Task: estimate the PBE result for Sr2MnCoO6 in P4/mmm (+5.4% shear strain between [100] and [001]).
Answer: DOS within ~0.2 eV of EF 0.607 states/eV per atom, spin polarization near EF 2.55 %, maximum site-projected spin moment 2.545 μ_B, strain energy 10.26 meV atom⁻¹ and shear stress τ 5.372 GPa

Q: What does rev-vdW-DF2 give for HfTiN2 in P4/mmm?
A: The DOS within ~0.2 eV of EF is 0.407 states/eV per atom, the Fermi-surface average of vF is 7.434 10⁵ m/s, the Voigt–Reuss–Hill shear modulus is 176.7 GPa, the E_VRH is 436.5 GPa, the C11 is 504.8 GPa and the C12 is 203.5 GPa.

Task: estimate the PBEsol result for a 2D sheet of WNbTe4 (in-plane strain: +4%, biaxial).
Answer: DOS within ~0.2 eV of EF 0.673 states/eV per atom, strain energy 28.63 meV atom⁻¹ and average in-plane stress (tensile positive) 2.982 N/m

Q: What does PBE give for a 2D sheet of WSeTe (uniaxial strain of +6% parallel to the shortest primitive vector, no Poisson relaxation) (remark: doubtful)?
A: The DOS within ~0.2 eV of EF is 0.130 states/eV per atom.

Task: estimate the LDA (VWN) result for TaMoTe4 in P-6m2.
Answer: DOS within ~0.2 eV of EF 0.564 states/eV per atom

Q: What does SCAN give for LiZrPt2 in Fm-3m (at 6 GPa)?
A: The DOS within ~0.2 eV of EF is 0.404 states/eV per atom and the Fermi-surface average of vF is 8.749 10⁵ m/s.

Q: What does PBEsol give for ZrPt3Si3Ge in Pm (under biaxial strain of -1% in the (001) plane)?
A: The DOS within ~0.2 eV of EF is 0.463 states/eV per atom, the strain energy is 1.978 meV atom⁻¹ and the ⟨σ∥⟩ (tension positive) is -1.948 GPa.

Task: estimate the RPBE result for ZrHfCN in R3m.
Answer: DOS within ~0.2 eV of EF 0.233 states/eV per atom and Fermi-surface average of vF 8.647 10⁵ m/s

Task: estimate the WC result for Ni2PtPd in C2/m ((001) in-plane biaxial strain of -3%, no out-of-plane cell relaxation).
Answer: DOS within ~0.2 eV of EF 1.403 states/eV per atom, Fermi-surface average of vF 2.735 10⁵ m/s, spin polarization near EF -64.85 % and maximum site-projected spin moment 0.748 μ_B

Q: What does PBEsol give for NiGeSTe in R3m (using the SnGeSTe cell parameters)?
A: The DOS within ~0.2 eV of EF is 1.011 states/eV per atom and the Fermi-surface average of vF is 2.362 10⁵ m/s.

Q: What does PBEsol give for AlB2-type yttrium diboride in P6/mmm?
A: The DOS within ~0.2 eV of EF is 0.330 states/eV per atom, the Fermi-surface average of vF is 6.008 10⁵ m/s, the Voigt–Reuss–Hill shear modulus is 161.0 GPa, the E_VRH is 368.7 GPa, the C11 is 382.3 GPa and the C12 is 47.22 GPa.

Task: estimate the r2SCAN+D3(BJ) result for α-AuO2F6 (at 4 GPa) (remark: doubtful: the average over energy may be far from the value at the Fermi level itself, and can even change the other way).
Answer: DOS within ~0.2 eV of EF 0.695 states/eV per atom

Q: What does PBE give for B1 cadmium telluride?
A: The DOS within ~0.2 eV of EF is 0.421 states/eV per atom and the Fermi-surface average of vF is 5.739 10⁵ m/s.

Q: What does PBEsol give for Pb2FeBiO6 in P4/mmm (remark: doubtful)?
A: The DOS within ~0.2 eV of EF is 0.207 states/eV per atom and the spin polarization near EF is -21.71 %.

Q: What does optB88-vdW give for Nb2InC (niobium indium carbide) in P6_3/mmc (using the Hf2InC cell parameters)?
A: The DOS within ~0.2 eV of EF is 0.554 states/eV per atom.

Task: estimate the PBE+D3(BJ) result for NbWS4 in P-6m2 ((0001) in-plane biaxial strain of +1.5%, no out-of-plane cell relaxation).
Answer: DOS within ~0.2 eV of EF 0.441 states/eV per atom, strain energy 6.295 meV atom⁻¹ and ⟨σ∥⟩ (tension positive) 3.908 GPa